DFT results

- (11-20) hexagonal LiBaBi surface [P-6m2], 9.7 Å thick film: PBE+rVV10L (remark: doubtful: it includes the strain energy of another functional's geometry) surface energy per unit area 0.7 J m-2
- SnSb2S2Te2 [R-3m], (10-11) surface, 10.6 Å film: PBEsol surface energy per unit area 0.3 J m-2
- Sr2HfZrN4 [C2/m], (010) surface, 8.3 Å film: PBEsol calculated bandgap 0.4 eV
- rock-salt HfN [Fm-3m], (001) surface, 6.8 Å film: PBEsol average nearest-neighbor distance 2.186 Å, slab thickness between the outermost nuclei 4.678 Å, shortest interatomic distance 2.119 Å
- Nb2AsP [Imm2], (010) surface, 3.4 Å film: PBEsol (remark: doubtful: the gap is so narrow that the bands may be crossed or inverted) calculated minimum direct band gap 0.094 eV
- YScNb2O8 [P2]: PBEsol hole conductivity effective mass (directional harmonic mean) 1.918 m₀
- tetragonal ditantalum silicide (Ta$_{2}$Si) [I4/mcm], Ni dopant on a Si site, on 1 of 8 sublattice sites: LDA DOS near E$_{F}$ (about ±0.4 eV) 0.589 states/eV per atom
- orthorhombic HfZr$_{2}$NbTi$_{4}$Si$_{8}$ [Pmm2]: PBE (remark: doubtful: the cell and its end members may not have kept one structure) mixing energy relative to Zr$_{3}$NbTi$_{4}$Si$_{8}$ and Hf$_{3}$NbTi$_{4}$Si$_{8}$ in the Pmm2 structure 0.917 meV/atom
- (110) tetragonal ScHfRu$_{2}$ surface [P4/mmm], 6.8 Å thick film: PBE surface energy per unit area 2.2 J m-2
- rhombohedral Hf$_{2}$CN [R-3m], S dopant on a N site, on 1 of 7 sublattice sites: r2SCAN cell length a 3.264 Å, unit-cell edge length c 16.09 Å, average bond length at the dopant site (6 nearest neighbors) 2.467 Å, change in cell volume per atom 3.310 %
- InGaN2 [P3m1], (11-20) surface, 8.4 Å film: PBEsol electron affinity 4.7 eV
- anatase TiO2 [I41/amd], (110) surface, 6.7 Å film: PBEsol surface energy per unit area 1.4 J m-2; vs experiment: TiO2 (anatase, I41/amd): mean surface energy 0.7 J/m²